Computed values

With harmonic transition-state theory on optB88-vdW//rev-vdW-DF2, we obtain for the reaction CH3OH* → CH3* + OH* on Ru(0001) precovered with 11.8 F per nm² (1.02 nm² cell) (remark: the same calculation in rev-vdW-DF2 missed its lab check on clean surfaces' barriers) a log10 of the rate constant of the forward reaction in s⁻¹ at 200 °C of -12.7, a log10 of the rate constant of the forward reaction in s⁻¹ at 300 °C of -8.2, a log10 of the rate constant of the forward reaction in s⁻¹ at 400 °C of -5.1, a log10 of the reverse rate constant in s⁻¹ at 300 °C, per site at unit coverages of 2.4 and a log₁₀ of the reaction probability per gas-surface collision at 300 °C, without blocking by the layer of -12.9.
Calculations on the band of the O-H stretch of OH bonded to Zr (the highest in wavenumber of 3 such; one mode per cell) at the reacting site before the step Zr-O-H* + HfCl4 → Zr-O-HfCl3* + HCl (earlier: ZrCl4 binds at O-H and loses Cl as HCl, then H2O replaces the grafted group's Cl with OH, releasing HCl (three times)) on α-cristobalite SiO₂(101) slab bearing 4.9 single silanols (≡Si-OH) per square nanometer of surface (1.6 nm² surface cell) with r2SCAN+rVV10 yield a mean bond length ⟨r⟩ of the stretching bonds of 0.955 Å and a Cartesian interatomic force constant along the bond of 52.9 eV/Å².
With LAK with a full core hole on r2SCAN geometries, we obtain for an O atom (neighbours Ga at 1.91 Å (which has 4 O), Zn at 1.96 Å (4 O), Zn at 2.11 Å (4 O), In at 2.20 Å (5 O); 2.18 Å from the defect) at an O vacancy (charge +2; the missing O was bonded to 3 Ga and 1 Zn; nearest metals Ga at 2.1 Å, Ga at 2.3 Å, Ga at 2.3 Å, Zn at 2.4 Å and Ga at 3.0 Å) in a-InGaZnO (In:Ga:Zn = 1:3:2) (broadened by 1 eV, energy scale aligned to the experimental peak of ZnO) (remark: such values missed their lab check; a learned potential made the glass) an O K-edge absorption threshold (taken at a cross-section of 0.25 Mb) of 532.01 eV, an E_centroid (O K-edge XAS, 528–548 eV) of 538.57 eV, an energy position of peak 1 of 3 in the O K-edge X-ray absorption near-edge structure of 534.2 eV, an energy of the 2nd of 3 peaks in the O K-edge XANES of 536.9 eV and an O K-edge absorption peak energy (3rd of 3 peaks) of 544.0 eV.
With LAK on r2SCAN geometries, we obtain for a Ga atom (bonded to 4 O at 1.82 to 1.87 Å) (the higher in coupling of 2 such) in amorphous Ga-Zn-O with Ga:Zn = 5:1 (quenched, defect-free, sample ID 8) (remark: such values missed their lab check; a learned potential made the glass) a ⁷¹Ga quadrupole coupling C_Q (eQV_zz/h) of 10.9 MHz.
With r²SCAN, we obtain for an extra Ir atom in amorphous La2Hf2O7 (charge 0, mean over cells) (remark: a learned potential made the glass) a Bader net charge q_B of Ir at the top of the migration barrier of -0.03 e, a net spin moment at the migration saddle point of 1 Bohr magnetons, a distance from Ir to its nearest atom at the transition state of migration of 1.98 Å and a strain energy of the amorphous host at the migration saddle point of 2.59 eV.
Calculations on an O atom (bonded to 1 Ga and 3 Zn at 1.91 to 2.29 Å) in amorphous Ga-Zn-O with Ga:Zn = 1:1 (quenched, defect-free, sample ID 3) with r2SCAN with semicore states (remark: such values missed their lab check; a learned potential made the glass) yield a ¹⁷O quadrupole coupling C_Q (eQV_zz/h) of 3.85 MHz.
With HSE06 on r2SCAN geometries, we obtain for a Zn atom (neighbours O at 1.95, 1.96 and 1.98 Å; nearest metal Zn at 2.64 Å; 2.03 Å from the defect) at an O vacancy holding one H (charge 0; as H on metal; the missing O was bonded to 1 In and 3 Zn; nearest metals Zn at 2.0 Å, Zn at 2.3 Å, Zn at 2.3 Å, In at 2.4 Å and Zn at 2.7 Å) in amorphous In-Zn oxide (In:Zn = 1:2) (remark: not checked against measurements; a learned potential made the glass; it may ionize in a larger cell; the isotropic part lacks core polarization; this form is never the stable one in HSE06) a contact hyperfine coupling to the Zn-67 nucleus of 232 MHz, a smallest-magnitude ⁶⁷Zn A-tensor principal component of 220 MHz, an intermediate-magnitude principal value of the ⁶⁷Zn hyperfine tensor of 224 MHz and a largest-magnitude principal component of the zinc-67 hyperfine interaction of 253 MHz.
Calculations on the reaction cyclo[C(CH3)CH2CH2CH2CH]* → cyclo[C(CH3)CH2CH2CHCH]* + H* on Al-terminated D023-ZrAl3(110) with RPBE//rev-vdW-DF2 yield a transition-state level on the energy profile, with the gas-phase reactant as zero of 1.28 eV.